Within HSE06 hybrid DFT, an Ag_Zn center (next to 4 S) in Zn6S5Se (space group C222, no. 21) (on 1 of 12 sublattice sites) is found to have a calculated E_gap (HOMO-LUMO) of 0.000 eV.
A sheet of PtSSe (space group P-3m1) (1 layer) was studied in HSE06+BSE, where its lowest direct exciton binding energy equals 0.601 eV and its energy of the lowest optically active exciton equals 1.809 eV.
A N_i^0 center in NbMoN2 (space group Pmma, no. 51) (32 atoms per supercell) was studied in OFR2, where its density of states within about 0.4 eV of the Fermi energy equals 0.391 states/eV per atom.
Al2NP (space group Pmc21) was studied in PET-OMAD-S+D3(BJ) (machine-learned potential), where its G_H equals 62.87 GPa, its Young's modulus (Voigt–Reuss–Hill average) equals 162.9 GPa, its isotropic Poisson ratio (VRH) equals 0.295, its empirically estimated Vickers hardness equals 9.494 GPa, its polycrystalline longitudinal sound velocity equals 8.710 km s⁻¹ and its isotropic aggregate V_S equals 4.696 km s⁻¹.
When Mg2GeO4 (spinel, Fd-3m) is measured, the optical gap is 5.1 eV (film, spectroscopic ellipsometry). A B_Ge center in γ-Mg2GeO4 (on 1 of 8 sublattice sites) was studied in HISS (remark: doubtful: the run may have ended in a false, metastable or unconverged electronic or spin state), where its calculated largest spacing between adjacent energy levels near the Fermi level equals 5.585 eV and its calculated E_gap (HOMO-LUMO) equals 0.000 eV.
Ag3O (space group P-31m) was studied in r2SCAN+D4 (remark: doubtful: it includes the strain energy of another functional's geometry), where its heat of formation equals -0.14 eV atom⁻¹.
Within PET-OMat-S (machine-learned potential), MnPd3Ga2 (space group P4/mmm) is found to have an average volume per atom of 15.1 Å³/atom.
Within DFT (PBEsol), a Si_Al center in TiRhCuAl (space group F-43m, no. 216) (on 1 of 8 sublattice sites) is found to have a density of states within about 0.4 eV of the Fermi energy of 0.661 states/eV per atom.
Within r2SCAN meta-GGA, the (100) facet of RbNaZnS2 (space group C2/c, no. 15) (10.1-Å-thick slab) is found to have an E_surf of 0.56 J/m^2.
K3OBr (space group P4/mbm, no. 127) was studied in r2SCAN meta-GGA, where its heat of formation equals -1.54 eV atom⁻¹.
A Ni_Si center in CaIrAl4Si2 (space group P4/mmm, no. 123) (on 1 of 8 sublattice sites) was studied in r2SCAN meta-GGA, where its ΔE_sub equals -0.52 eV.
Within SOGGA, Mn (space group Fm-3m, no. 225) is found to have a density of states within about 0.4 eV of the Fermi energy of 1.467 states/eV per atom.
Within DFT (PBEsol), the (100) facet of TiMn2Ga5 (space group I4/mmm, no. 139) (7.6-Å-thick slab) is found to have a calculated VBM–CBM gap of 0.00 eV.
The (110) surface of ScPtSn (space group F-43m) (11.2 Å film) was studied in HSE06 hybrid DFT, where its vacuum work function equals 3.92 eV.
NaAg2Cl3 (space group I4/mmm, no. 139) was studied in AM05, where its directional harmonic mean hole mass ⟨1/m_h*⟩⁻¹ equals 0.770 m_e.
Within optB88-vdW, a Se_S^0 center (site 3 of 9) in a sheet of HfSn4S9Se (30 atoms per supercell) is found to have an electron affinity χ of 5.82 eV.
Within DFT (PBEsol), a S_Sb center (site 5 of 6) in InGaSb2 (space group Pm, no. 6) (on 1 of 12 sublattice sites) (remark: doubtful) is found to have a ΔE_sub of -0.53 eV.
Within DFT-LDA, a Co_Hg center in HgTe (space group P3221, no. 154) (8.33% Co doping) is found to have a calculated E_gap (HOMO-LUMO) of 0.000 eV.
HfSeH2 (space group R3m, no. 160) was studied in HSE06 hybrid DFT, where its calculated largest spacing between adjacent energy levels near the Fermi level equals 1.240 eV and its calculated E_gap (HOMO-LUMO) equals 1.240 eV.
A Zr_Sc center (14-fold site) in Sc4PtCu2Ga (space group R-3m, no. 166) (on 1 of 16 sublattice sites) was studied in PET-OMAD-S (machine-learned potential), where its ΔE_sub equals 0.44 eV.
Within mTASK, a Ta_i^0 center in TaNb2MoS8 (space group Cm, no. 8) (24 atoms per supercell) (remark: doubtful: the cells may differ in a second way, such as a distortion that only some of them made, so their differences needn't come from the stated change) is found to have a density of states within about 0.4 eV of the Fermi energy of 0.356 states/eV per atom.
A two-dimensional (2D) nanosheet of SnGeBi4Te8 (space group P2/m, no. 10) (2L) was studied in r2SCAN meta-GGA, where its electron affinity χ equals 4.21 eV.
YNbAsO (space group P4/nmm) was studied in r2SCAN meta-GGA, where its average volume per atom equals 17.6 Å³/atom.
Within AM05, a Cl_O center (next to 1 V) in FeVO4 (space group Imma, no. 74) (on 1 of 16 sublattice sites) (remark: doubtful) is found to have a total magnetic moment per cell of 0.494 μ_B and a maximum site-projected spin moment of 3.795 μ_B.
Within r2SCAN+SOC, a v_Pt^0 center (8-fold site) in Hf5Pt3 (space group I4/mcm, no. 140) (32 atoms per supercell) is found to have a density of states within about 0.4 eV of the Fermi energy of 0.949 states/eV per atom.
Within DFT (PBEsol), the (11-20) facet of Ta2VC2 (space group R-3m, no. 166) (6.1-Å-thick slab) is found to have a density of states within about 0.2 eV of the Fermi energy of 0.768 states/eV per atom.
In experiments on CdTe (phase not stated), the band gap is 1.5 eV (bulk crystal). cinnabar-phase CdTe was studied in HSE06 hybrid DFT, where its calculated largest spacing between adjacent energy levels near the Fermi level equals 0.861 eV and its calculated E_gap (HOMO-LUMO) equals 0.861 eV.
A v_Au^0 center in Au2Cu3Zn3 (space group Pmmm, no. 47) (32 atoms per supercell) was studied in r2SCAN meta-GGA, where its density of states within about 0.4 eV of the Fermi energy equals 0.281 states/eV per atom.
Within HSE06 hybrid DFT, a neutral Sn interstitial in Mg3Ga2SnO8 (space group Cm) (28-atom cell) is found to have a calculated largest spacing between adjacent energy levels near the Fermi level of 1.581 eV and a calculated E_gap (HOMO-LUMO) of 1.581 eV.
A Co_Cr center in YbCr4Al8 (space group I4/mmm, no. 139) (25% Co doping) was studied in r2SCAN meta-GGA (remark: 4f moments left out), where its density of states within about 0.4 eV of the Fermi energy equals 0.446 states/eV per atom, its spin polarization near the Fermi level equals -6.46 %, its total magnetic moment per cell equals 6.108 μ_B and its maximum site-projected spin moment equals 2.926 μ_B.
Within DFT (PBEsol), the (10-10) surface of YPt2Ge (space group P63/mmc) (15.0 Å film) (remark: doubtful) is found to have a density of states within about 0.2 eV of the Fermi energy of 0.397 states/eV per atom.
Within r2SCAN meta-GGA, a neutral Pt vacancy (site 3 of 5) in NbMoPt14 (space group P4/mmm) (32-atom cell) is found to have an average outward relaxation of the first-neighbor shell around the defect of -0.029 Å and a displacement d_max of the most displaced host atom of 0.056 Å.